DFT results

| Compound | Symmetry | System | Method | Computed electronic band gap [eV] |
|---|---|---|---|---|
| K2TaVO6 | Amm2 | -2.25% biaxial strain in the (001) plane | PBE+U | 2.23 |